formula; symmetry; system; theory; net moment [μB per atom]
GdScO3; Pnma; -3% uniaxial strain along [100]; GGA-PBE; 1.40
MnNbO4; Cmmm; at 15 GPa; GGA-PBEsol; 0.44